Simulation summary

[r2SCAN meta-GGA] zinc-blende GaAs (F-43m), C–vacancy defect pair (C_As–Va_As), charge +2 (remark: such values missed their lab check, which had only other elements; one k-point can split like atoms by about 0.3 eV): defect-induced change in the 2p binding energy of one gallium atom 1.6 Å from the center of the defect (initial-state model, relative to the perfect crystal) = 0.81 eV, Ga 2p binding-energy shift from the defect-free crystal in the initial-state approximation (average of 2 atoms 2.9 Å from the defect center) = 0.37 eV, Ga 2p binding-energy shift from the defect-free crystal in the initial-state approximation (average of 2 atoms 3.6 Å from the defect center) = 1.04 eV, defect-induced change in the 2p binding energy of one gallium atom 4.0 Å from the center of the defect (initial-state model, relative to the perfect crystal) = 0.24 eV, defect-induced change in the 2p binding energy of one gallium atom 4.8 Å from the center of the defect (initial-state model, relative to the perfect crystal) = 1.07 eV
[r2SCAN meta-GGA] hexagonal GaN, Al–O defect pair (Al_Ga–O_N), charge +1 (remark: such values missed their lab check, which had only other elements): Ga 2p binding-energy shift from the defect-free crystal in the initial-state approximation (average of 3 atoms 2.6 Å from the defect center) = 0.89 eV, Ga 2p binding-energy shift from the defect-free crystal in the initial-state approximation (average of 2 atoms 3.3 Å from the defect center) = 0.34 eV, Ga 2p binding-energy shift from the defect-free crystal in the initial-state approximation (average of 2 atoms 3.7 Å from the defect center) = 0.32 eV, Ga 2p binding-energy shift from the defect-free crystal in the initial-state approximation (average of 2 atoms 4.0 Å from the defect center) = 0.32 eV
[r2SCAN meta-GGA] beta-Ga2O3 (C2/m), Al on Ga's site next to interstitial Ga, charge +1, on the Ga site with 4 O at 1.84 to 1.87 Å (remark: such values missed their lab check, which had only other elements): defect-induced change in the 2p binding energy of one gallium atom 1.3 Å from the center of the defect (initial-state model, relative to the perfect crystal) = 0.33 eV, Ga 2p binding-energy shift from the defect-free crystal in the initial-state approximation (average of 2 atoms 3.2 Å from the defect center) = 0.32 eV, initial-state Ga 2p core-level binding-energy shift relative to the perfect crystal (single atom 3.3 Å from the defect center, lower value of the 2 inequivalent sites at that distance) = 0.35 eV, average initial-state Ga 2p core-level shift (CLS, binding-energy scale) from pristine bulk for 2 atoms in the shell 3.3 Å from the defect center, higher in value of the shell's 2 environments = 0.57 eV, Ga 2p binding-energy shift from the defect-free crystal in the initial-state approximation (average of 2 atoms 3.8 Å from the defect center) = 0.32 eV, defect-induced change in the 2p binding energy of one gallium atom 4.2 Å from the center of the defect (initial-state model, relative to the perfect crystal) = 0.17 eV